Simulation summary

When trigonal LaPtAsO6 in P312 is calculated with HISS, the compression modulus is 181 GPa.

When tetragonal Zr2Ti2GeSi in P4mm is calculated with PET-OMat-S (machine-learned potential), the compression modulus is 124 GPa.

We ran PBEsol on orthorhombic B3N2As in C222 and found that its compression modulus is 246 GPa.

We ran PBEsol on In2Te5 in I4/m and found that its compression modulus is 20 GPa.